First-principles data

compound; space group; case; functional; remark; E_form [eV]
NbWCo4; #164; neutral O interstitial, 36-site supercell, all Δμ = 0 relative to the elemental phases; DFT-PBEsol; -; -1.1
Sr2MgS3; #164; neutral S vacancy (next to 3 Mg and 3 Sr), 24-site supercell, all Δμ = 0 relative to the elemental phases; MACE-MPA-0 (machine-learned potential); -; 4.2
Ag5Cu3; #115; neutral Ag vacancy (site 3 of 4), 32-atom cell, Cu-rich growth conditions; DFT-PBEsol; -; 1.0
ScPd14Zn; #123; neutral Pd vacancy (site 5 of 5), 32-site supercell, all Δμ = 0 relative to the elemental phases; PET-OMat-S (machine-learned potential); -; 1.3
Sc3In3Ga2N8; #10; neutral Sc vacancy (site 2 of 2), 32-site supercell, all Δμ = 0 relative to the elemental phases; DFT-r2SCAN; -; 8.3
RuPt4NiGe4; #38; neutral Ge vacancy (next to 6 Pt and 1 Ru), 30-site supercell, all Δμ = 0 relative to the elemental phases; DFT-PBEsol; -; 2.7
Sc2FeSiSn; #12; neutral interstitial Si, 30-site supercell, all Δμ = 0 relative to the elemental phases; DFT-r2SCAN; doubtful: it includes the strain energy of another functional's geometry; 1.8
Ba2Au5Ge3; #115; neutral Au vacancy (site 3 of 4), 30-site supercell, all Δμ = 0 relative to the elemental phases; PET-OMat-S (machine-learned potential); -; 1.0
La2Pt4NiGa3; #115; neutral Ni-on-Pt antisite (site 3 of 3), 30-site supercell, all Δμ = 0 relative to the elemental phases; DFT-PBEsol; -; 0.9
Mg2Cd4ZnSe7; R3m; neutral Mg vacancy (site 1 of 2), 42-atom cell, from the pure elements; PET-OMat-S (machine-learned potential); -; 4.5
La2PtSe; #194; neutral Pt-on-Se antisite, 32-site supercell, all Δμ = 0 relative to the elemental phases; r2SCAN+SOC; -; 2.6
Hf3NbV8; #8; neutral Hf vacancy (next to 3 Hf, 1 Nb and 12 V), 36-site supercell, all Δμ = 0 relative to the elemental phases; r2SCAN+rVV10+SOC; doubtful: it includes the strain energy of another functional's geometry; 4.1
In3PSb2; #156; neutral In vacancy (site 5 of 6), 36-site supercell, all Δμ = 0 relative to the elemental phases; PET-OMAD-S (machine-learned potential); -; 2.2
filled β-Mn-type Mo3Ni2N; -; neutral H interstitial, 24-site supercell, all Δμ = 0 relative to the elemental phases; vdW-DF3-opt2; doubtful: it includes the strain energy of another functional's geometry; 0.2
W2MoGe3Si3; Cm; neutral Si vacancy (next to 3 Ge, 2 Mo, 2 Si and 3 W), 27-atom cell, from the pure elements; PET-OMAD-S (machine-learned potential); -; 2.0
TiMo2Si2C5; #160; neutral Si vacancy (site 1 of 2), 40-site supercell, all Δμ = 0 relative to the elemental phases; GAM; doubtful: it includes the strain energy of another functional's geometry; 4.9
Mo12Ir2PtAl; #25; neutral Ir vacancy (site 1 of 2), 32-site supercell, all Δμ = 0 relative to the elemental phases; DFT-HSE06; doubtful: it includes the strain energy of another functional's geometry; 3.6
HfCoPtIn; #160; neutral Co vacancy, 32-site supercell, all Δμ = 0 relative to the elemental phases; PET-OMat-S (machine-learned potential); -; 0.0
GaAl7N4P4; #8; neutral Ga-on-Al antisite (site 1 of 7), 48-site supercell, all Δμ = 0 relative to the elemental phases; DFT-HSE06; doubtful: it includes the strain energy of another functional's geometry; 1.5
SrAg4; #139; neutral Ag vacancy (8-fold site), 25-atom cell, Ag-rich growth conditions; WC; doubtful: it includes the strain energy of another functional's geometry; 0.5
Ba2Sr2Pd; P4/mmm; neutral H interstitial, 30-atom cell, from the pure elements; DFT-r2SCAN; -; -0.7
Cd3ZnSn2O8; #6; neutral Sn vacancy (site 1 of 2), 28-site supercell, all Δμ = 0 relative to the elemental phases; DFT-HSE06; doubtful: it includes the strain energy of another functional's geometry; 11.4
Nb5Mo3; #123; neutral C interstitial, 32-atom cell, Nb-rich growth conditions; DFT-r2SCAN; -; 0.1
CaPt2B2C; I4/mmm; neutral C-on-B antisite, 30-atom cell, from the pure elements; DFT-r2SCAN; -; 2.1